Calculated properties

Ga2LaNi (R-3m) / DFT-r2SCAN / free-carrier plasma energy without interband screening: 4.22 eV / minimum unscreened plasma energy over polarizations: 2.67 eV / lowest plasmon excitation energy: 13.30 eV / −ε′/ε″ (633 nm): 0.09 / solar absorptance αs (opaque): 43 % / T_lum (film thickness 10 nm): 36 %
Fe3GaGe2 (P6/mmm) / DFT-r2SCAN / free-carrier plasma energy without interband screening: 2.57 eV / minimum unscreened plasma energy over polarizations: 2.40 eV / lowest plasmon excitation energy: 18.03 eV / solar absorptance αs (opaque): 47 % / T_lum (film thickness 10 nm): 21 % / hyperbolic bandwidth: 0.00 eV
B2Ir2Mg (Fddd) / DFT-r2SCAN / free-carrier plasma energy without interband screening: 2.15 eV / minimum unscreened plasma energy over polarizations: 1.10 eV / lowest plasmon excitation energy: 19.70 eV / solar absorptance αs (opaque): 54 % / T_lum (film thickness 10 nm): 33 % / hyperbolic bandwidth: 0.45 eV
Ga4La (I4/mmm) / DFT-r2SCAN / free-carrier plasma energy without interband screening: 5.18 eV / minimum unscreened plasma energy over polarizations: 3.04 eV / lowest plasmon excitation energy: 13.42 eV / −ε′/ε″ (633 nm): 0.23 / solar absorptance αs (opaque): 33 % / T_lum (film thickness 10 nm): 15 %
Zr3B4 (Immm) / DFT-r2SCAN / free-carrier plasma energy without interband screening: 4.30 eV / minimum unscreened plasma energy over polarizations: 3.26 eV / lowest plasmon excitation energy: 20.01 eV / solar absorptance αs (opaque): 49 % / T_lum (film thickness 10 nm): 29 % / hyperbolic bandwidth: 0.00 eV
BaCu2GeSn (P4/nmm) / DFT-r2SCAN / free-carrier plasma energy without interband screening: 5.13 eV / minimum unscreened plasma energy over polarizations: 4.02 eV / lowest plasmon excitation energy: 12.30 eV / −ε′/ε″ (633 nm): 0.47 / solar absorptance αs (opaque): 42 % / T_lum (film thickness 10 nm): 45 %
ordered CaZn2Ga1.5Al0.5 (P-4m2) / DFT-r2SCAN / free-carrier plasma energy without interband screening: 6.02 eV / minimum unscreened plasma energy over polarizations: 5.62 eV / lowest plasmon excitation energy: 13.13 eV / solar absorptance αs (opaque): 38 % / T_lum (film thickness 10 nm): 21 % / hyperbolic bandwidth: 0.00 eV
TaNb2Rh5 (Pbam) / DFT-r2SCAN / free-carrier plasma energy without interband screening: 3.42 eV / minimum unscreened plasma energy over polarizations: 3.04 eV / lowest plasmon excitation energy: 10.68 eV / solar absorptance αs (opaque): 38 % / T_lum (film thickness 10 nm): 14 % / hyperbolic bandwidth: 0.00 eV
Al6PdSi2 (P-62m) / DFT-r2SCAN / free-carrier plasma energy without interband screening: 5.78 eV / minimum unscreened plasma energy over polarizations: 4.78 eV / lowest plasmon excitation energy: 17.30 eV / −ε′/ε″ (633 nm): 0.11 / solar absorptance αs (opaque): 30 % / T_lum (film thickness 10 nm): 7 %
LaNi3Ga (Imma) / DFT-r2SCAN / free-carrier plasma energy without interband screening: 2.62 eV / minimum unscreened plasma energy over polarizations: 2.35 eV / lowest plasmon excitation energy: 12.50 eV / −ε′/ε″ (633 nm): 0.46 / solar absorptance αs (opaque): 38 % / T_lum (film thickness 10 nm): 25 %
BiIn7 (I4/mmm) / DFT-r2SCAN / free-carrier plasma energy without interband screening: 7.81 eV / minimum unscreened plasma energy over polarizations: 7.10 eV / lowest plasmon excitation energy: 11.16 eV / −ε′/ε″ (633 nm): 1.9 / solar absorptance αs (opaque): 13 % / T_lum (film thickness 10 nm): 14 %
AgGaZn6 (Amm2) / DFT-r2SCAN / free-carrier plasma energy without interband screening: 8.54 eV / minimum unscreened plasma energy over polarizations: 8.33 eV / lowest plasmon excitation energy: 12.15 eV / −ε′/ε″ (633 nm): 3.8 / solar absorptance αs (opaque): 11 % / T_lum (film thickness 10 nm): 22 %
GeSe2Y3 (Immm) / DFT-r2SCAN / free-carrier plasma energy without interband screening: 4.04 eV / minimum unscreened plasma energy over polarizations: 3.85 eV / lowest plasmon excitation energy: 16.47 eV / solar absorptance αs (opaque): 61 % / T_lum (film thickness 10 nm): 47 % / hyperbolic bandwidth: 0.00 eV
AlMgPt4Sc2 (P4/mmm) / DFT-r2SCAN / free-carrier plasma energy without interband screening: 6.21 eV / minimum unscreened plasma energy over polarizations: 2.43 eV / lowest plasmon excitation energy: 12.67 eV / −ε′/ε″ (633 nm): 0.80 / solar absorptance αs (opaque): 31 % / T_lum (film thickness 10 nm): 40 %
ordered Ta0.5Nb0.5Al3 (P4/mmm) / DFT-r2SCAN / free-carrier plasma energy without interband screening: 1.76 eV / minimum unscreened plasma energy over polarizations: 1.68 eV / lowest plasmon excitation energy: 18.13 eV / solar absorptance αs (opaque): 48 % / T_lum (film thickness 10 nm): 16 % / hyperbolic bandwidth: 0.00 eV
Ca6AuGa5 (Cmmm) / DFT-r2SCAN / free-carrier plasma energy without interband screening: 5.26 eV / lowest plasmon excitation energy: 11.36 eV / −ε′/ε″ (633 nm): 0.97 / solar absorptance αs (opaque): 29 % / T_lum (film thickness 10 nm): 40 % / hyperbolic bandwidth: 0.00 eV
BaRh2Sn3 (Cmcm) / DFT-r2SCAN / free-carrier plasma energy without interband screening: 3.21 eV / minimum unscreened plasma energy over polarizations: 2.71 eV / lowest plasmon excitation energy: 12.36 eV / solar absorptance αs (opaque): 47 % / T_lum (film thickness 10 nm): 34 % / hyperbolic bandwidth: 0.00 eV
Ba2Pd2Sr (P4/mbm) / DFT-r2SCAN / free-carrier plasma energy without interband screening: 1.55 eV / minimum unscreened plasma energy over polarizations: 1.45 eV / lowest plasmon excitation energy: 6.43 eV / solar absorptance αs (opaque): 51 % / T_lum (film thickness 10 nm): 31 % / hyperbolic bandwidth: 0.00 eV
As3BaNi4 (P4/mmm) / DFT-r2SCAN / free-carrier plasma energy without interband screening: 4.10 eV / minimum unscreened plasma energy over polarizations: 1.73 eV / lowest plasmon excitation energy: 13.36 eV / −ε′/ε″ (633 nm): 0.54 / solar absorptance αs (opaque): 43 % / T_lum (film thickness 10 nm): 43 %
Ge6Nd2Zn3 (Cmcm) / DFT-r2SCAN / free-carrier plasma energy without interband screening: 2.93 eV / minimum unscreened plasma energy over polarizations: 1.68 eV / lowest plasmon excitation energy: 15.15 eV / solar absorptance αs (opaque): 44 % / T_lum (film thickness 10 nm): 16 % / hyperbolic bandwidth: 0.00 eV
In2Pd3SnY3 (Amm2) / DFT-r2SCAN / free-carrier plasma energy without interband screening: 3.61 eV / minimum unscreened plasma energy over polarizations: 2.56 eV / lowest plasmon excitation energy: 12.53 eV / solar absorptance αs (opaque): 47 % / T_lum (film thickness 10 nm): 26 % / hyperbolic bandwidth: 0.00 eV
Ga7La3Pt4 (C2/m) / DFT-r2SCAN / free-carrier plasma energy without interband screening: 3.19 eV / minimum unscreened plasma energy over polarizations: 2.48 eV / lowest plasmon excitation energy: 13.66 eV / −ε′/ε″ (633 nm): 0.37 / solar absorptance αs (opaque): 37 % / T_lum (film thickness 10 nm): 24 %
Ag2AuCa3 (Cmmm) / DFT-r2SCAN / free-carrier plasma energy without interband screening: 6.09 eV / minimum unscreened plasma energy over polarizations: 5.97 eV / lowest plasmon excitation energy: 10.31 eV / −ε′/ε″ (633 nm): 0.78 / solar absorptance αs (opaque): 30 % / T_lum (film thickness 10 nm): 48 %
AuIrLa6Ru2 (R3) / DFT-r2SCAN / free-carrier plasma energy without interband screening: 2.15 eV / minimum unscreened plasma energy over polarizations: 2.02 eV / lowest plasmon excitation energy: 10.48 eV / solar absorptance αs (opaque): 45 % / T_lum (film thickness 10 nm): 23 % / hyperbolic bandwidth: 0.00 eV